Compound & Space group & Case & Theory & Remark & Result \\
\hline
CH$_{3}$O* + SiI$_{2}$* formation from SiI$_{2}$OCH$_{3}$* on the (210) plane of HfSi with a terminating Si layer (unit cell edges b < c < a) & - & - & rev-vdW-DF2 & not checked against measurements & reaction energy with each species adsorbed separately -0.10 eV \\
ordered Hf$_{0.5}$Zr$_{0.5}$O$_{2}$ & Pc & complex formed by a carbon-for-oxygen substitution and hydrogen in an interstitial position, O site, CN = 2 Hf + 2 Zr, ⟨d⟩ = 2.19 Å, M = 1 μB (q = -2) and 0 μB (q = -3), metastable geometry for q = -2 & DD-r2SCAN & one charge is never the lowest (negative U); the host also self-traps holes; such values missed their lab check & FWHM at 0 K of the luminescence from hole capture by a centre of charge -3 0.50 eV \\
SiH$_{3}$CH$_{2}$CHCH$_{2}$* → SiH$_{2}$CH$_{2}$CHCH$_{2}$* + H* on the Ni/Si-terminated NiSi(010) surface (lattice parameters b < a < c) & - & - & optB88-vdW//rev-vdW-DF2 & not checked against measurements & reaction energy with each species adsorbed separately -0.37 eV \\
amorphous In-Ga oxide (In:Ga = 1:5) & - & Ga atom (bonded to 4 O; 3.88 Å from the defect) at an O vacancy holding two H (charge +2; as one H on metal and a hydroxyl; the missing O was bonded to 3 Ga; nearest metals Ga at 1.9 Å, Ga at 1.9 Å, Ga at 3.1 Å, Ga at 3.8 Å and Ga at 3.9 Å) & DFT-r2SCAN & such values missed their lab check; a learned potential made the glass & ⁷¹Ga quadrupolar coupling constant C_Q 22.8 MHz; EFG asymmetry parameter η 0.35 \\
coplanar C_Se–V_Se defect pair in 2D 2H-MoSe$_{2}$ (free-standing monolayer) & - & - & rev-vdW-DF2 & not checked against measurements & E$_{bind}$ (neutral pair from neutral constituents, isolated defects minus complex) -0.02 eV \\
tetragonal SrTiO3 & I4/mcm & Pd on Ti's site, charge -1, spin 1/2, about C1 symmetry, nucleus: O with 1 Ti at 1.93 Å, 1 Pd at 2.00 Å and 4 Sr at 2.65 to 2.83 Å, 2.0 Å from the atom with the most spin & DFT-HSE06 & some of the distortion may be the host's own & PAW-sphere p spin population of the atom 0.016 electrons \\
rutile (TiO$_{2}$) & - & iron-for-titanium substitution, charge -1, spin 5/2, about D2h symmetry, nucleus: Ti with 6 O at 1.90 to 2.05 Å, 3.51 Å from the atom with the most spin, mean of 4 alike & DD-PBE0 on HSE06 geometries & hardly checked against measurements for such a metal & ⁴⁷Ti isotropic hyperfine coupling constant -0.44 MHz; ⁴⁷Ti anisotropic hyperfine coupling b (A∥ = a + 2b) -0.14 MHz \\
ferroelectric o-phase (Pca21) Hf$_{0.5}$Zr$_{0.5}$O$_{2}$ (001) layer between two grounded Ti-terminated TiN (111) contacts & - & 8 cation planes thick, ordered alloy, rock-salt TiN strained to fit the film, abrupt single-domain model, polarization counted from cubic fluorite, with La in place of all the outermost cations and 1/2 O removed for each outermost cation at its top interface, polarized away from the top interface & r2SCAN+rVV10 & not checked against measurements; the film became distorted at an interface & P$_{z}$(film center)/P$_{z}$(bulk) 75 % \\
amorphous Ga-Zn oxide (Ga:Zn = 5:1) & - & O atom (neighbours Ga at 1.83 Å (which has 4 O), Ga at 1.87 Å (5 O), Ga at 1.93 Å (5 O); 2.48 Å from the defect) at an O vacancy holding two H (charge 0; as two H on metals; the missing O was bonded to 3 Ga; nearest metals Ga at 1.9 Å, Ga at 2.1 Å, Ga at 2.6 Å, Ga at 3.0 Å and Ga at 3.4 Å) & LAK on r2SCAN geometries & such values missed their lab check; a learned potential made the glass & nuclear quadrupole coupling constant C_Q of ¹⁷O 5.42 MHz; EFG asymmetry parameter η 0.34 \\
amorphous Si$_{2}$N$_{2}$O surface with NH$_{2}$, OH and NH densities of 1.7, 3.4 and 3.4 nm⁻², respectively & - & C atom (in CF2; bonded to 2 F, and to N and Si of the surface) of reacted CF2 (inserted into a surface Si-N bond), coverage 0.85 × 10¹⁴ cm⁻² & HSE06 ΔSCF on r2SCAN+rVV10 geometries & not checked against measurements; one small patch, and a learned potential made the glass; the surface is metastable, as it has a lower form; other products may be lower & C 1s binding energy shift relative to C bonded to 2 F in gas-phase CF$_{2}$ -4.34 eV \\
one Cl atom on free-standing pristine graphene & - & - & RPBE-D3(0) on r2SCAN+rVV10 geometries & r2SCAN+rVV10 missed the one such barrier measured; bonds of the sheet break open; the atom probably desorbs more easily than it passes; partly strain, at r2SCAN+rVV10's lattice constant & activation barrier for migration from the landing site through the 2D layer 12.85 eV \\
amorphous 5:1:6 indium-gallium-zinc oxide & - & O atom (bonded to 1 Ga and 2 Zn at 1.82 to 1.94 Å), pristine structure from quench run 5 & r2SCAN with semicore states & such values missed their lab check; a learned potential made the glass & nuclear quadrupole coupling constant C_Q of ¹⁷O 5.28 MHz \\
amorphous 1:3:2 indium-gallium-zinc oxide & - & Ga atom (bonded to 4 O; 2.87 Å from the defect) at an O vacancy holding one H (charge -1; as H on metal; the missing O was bonded to 2 Ga and 1 Zn; nearest metals Ga at 1.6 Å, Zn at 1.7 Å, Ga at 1.9 Å, Ga at 2.9 Å and Zn at 3.4 Å) & DFT-r2SCAN & such values missed their lab check; a learned potential made the glass; it may ionize in a larger cell; metals trap two of the electrons, and in HSE06 such forms are almost never as stable as charge +1 & ⁷¹Ga quadrupolar coupling constant C_Q 22.4 MHz; EFG asymmetry parameter η 0.55 \\
oxidative attack by H$_{2}$O$_{2}$ on the Si–H bond of SiH$_{2}$(OH)-H in water & - & stepwise oxidation mechanism, 3 additional explicit waters, etchant concentration 1 mol/L & DLPNO-CCSD(T)/CBS//B3LYP-D4 plus ωB97M-V/SMD solvation & this method missed its lab check & Gibbs energy of activation at 25 °C taken as the largest increase from the reactants or any preceding minimum 119.8 kJ mol⁻¹; log10(k$_{Eyring}$/s⁻¹) per bond at 25 °C with 1 mol/L etchant -8.2 \\
gas-phase ion-pair formation e⁻ + SiCl3(NHtBu) → SiCl2(NHtBu)⁺ + Cl⁻ + e⁻ & - & - & CCSD(T)//ωB97X-D3(BJ) & not checked against measurements & thermochemical threshold at 0 K 7.85 eV \\
the reaction Al(CH3)2Cl* → Al(CH3)2* + Cl* on Al/Rh-terminated RhAl(110) precovered with 7.9 CH3 per nm² & - & 1.01 nm² cell & harmonic transition-state theory on RPBE//rev-vdW-DF2 & the saddle has no imaginary mode on a rigid slab; the layer rearranges into a higher form than its reference, and a lower one may exist; may be too fast, as any rise to the separated fragments isn't counted; the reactant is unbound in this method, so this means little & 200 °C forward rate constant, log10(k/s⁻¹) -27.9; 300 °C forward rate constant, log10(k/s⁻¹) -21.2; 400 °C forward rate constant, log10(k/s⁻¹) -16.5 \\
W(110) (clean surface) & - & C atom (bonded to 3 H and N; one of 6 alike) of intact adsorbed SiH(NMe2)3, coverage 0.88 × 10¹⁴ cm⁻² & PBEsol ΔSCF on r2SCAN+rVV10 geometries & not checked against measurements; at best metastable, as a reacted form is lower & ΔBE(C 1s) vs. C bonded to 3 H and N in SiH(NMe2)3(g) (adsorbate-free surface work function added) -0.63 eV \\
the reaction SiH2Cl2* → SiHCl2* + H* on Si-terminated PtSi(011) (axes b < a < c) precovered with 3.8 CH3 per nm² & - & 1.58 nm² cell & rev-vdW-DF2 & not checked against measurements & reaction energy with each species adsorbed separately -1.28 eV \\
gaseous GeMe3(NH2) & - & name: aminotrimethylgermane & binary-encounter-Bethe (BEB) theory on G0W0 levels//ωB97X-D3(BJ) & not checked against measurements & Maxwellian electron-impact ionization rate coefficient at T$_{e}$ = 2 eV 3.9e-16 m³/s; Maxwellian electron-impact ionization rate coefficient at T$_{e}$ = 3 eV 3.2e-15 m³/s; Maxwellian electron-impact ionization rate coefficient at T$_{e}$ = 5 eV 2.2e-14 m³/s; Maxwellian electron-impact ionization rate coefficient at T$_{e}$ = 10 eV 1.1e-13 m³/s \\
TaBr(ads) → Ta(ads) + Br(ads) on Al$_{3}$Ta(110) (Al termination) with 17.9 Ta nm⁻² preadsorbed & - & 1.4 nm² surface supercell & harmonic transition-state theory on RPBE//rev-vdW-DF2 & - & 200 °C forward rate constant, log10(k/s⁻¹) 11.9; 300 °C forward rate constant, log10(k/s⁻¹) 11.9; 400 °C forward rate constant, log10(k/s⁻¹) 12.0; log10(k$_{rev}$/s⁻¹) at 300 °C, per site at unit coverages 9.6 \\
amorphous 1:4:1 indium-gallium-zinc oxide & - & O atom (of a hydroxyl; neighbours Ga at 1.91 Å (which has 5 O), In at 2.22 Å (5 O), Ga at 2.30 Å (5 O); H at 1.022 Å; 1.02 Å from the defect) at interstitial H (charge +1; as a hydroxyl; nearest metals Ga at 2.3 Å, In at 2.5 Å, In at 2.5 Å, Ga at 2.6 Å and Ga at 2.8 Å), spectrum broadened by 1 eV, photon energies calibrated using the experimental ZnO peak & r2SCAN with half a core hole & not checked against measurements; a learned potential made the glass & σ$_{peak}$ (O K-edge absorption, 1st of 2 peaks) 0.70 Mb; σ$_{peak}$ (O K-edge, 2nd of 2 peaks) 1.80 Mb \\
amorphous SiO2 with 4.1 OH per nm² & - & band of the bend of OH bonded to Si (the lower in wavenumber of 2 such; 3 modes per cell) at the reacting site before the step O-H* + O-Ru(C5H5)* → (O)2Ru* + CpH (earlier: RuCp2 binds at O-H and loses Cp as CpH), 1.5 nm² cell & r2SCAN+rVV10 & not checked against measurements; one small patch, and a learned potential made the glass & I$_{IR}$ per cell (E ⊥ surface) 95 km/mol \\
wurtzite AlN & P6$_{3}$mc & complex formed by an yttrium-for-aluminum substitution and a vacancy on the nitrogen sublattice, charge 0, spin 1/2, about Cs symmetry, nucleus: Al with 4 N at 1.88 to 1.93 Å, 4.78 Å from the atom with the most spin & DFT-HSE06 & the isotropic part lacks core polarization & smallest-magnitude principal component of A(²⁷Al) 8.51 MHz; aluminum-27 A-tensor principal value ranked second by magnitude 8.71 MHz; principal ²⁷Al hyperfine coupling of largest magnitude 11.8 MHz \\
Si(111):H & - & reaction Ga(CH3)3(g) + H* → Ga(CH3)2* + CH4(g) (exchange with a surface group; the two bonds swap partners) at a surface Si atom, surface cell area 1.15 nm² & transition-state theory on r2SCAN+rVV10 & not checked against measurements & log10 of the rate coefficient in s⁻¹ for crossing the barrier out of the adsorbed state at 800 °C 6.4; log10 of the rate coefficient in s⁻¹ for crossing the barrier out of the adsorbed state at 1000 °C 7.3 \\